Simulation summary

Calculations on EuAg2 [Imma] with r²SCAN yield a states at the Fermi level per eV per atom of its element (Eu 5d) of 0.54, a states at the Fermi level per eV per atom of its element (Eu 4f) of 0.27 and a states at the Fermi level per eV per atom of its element (Ag 4d) of 0.027.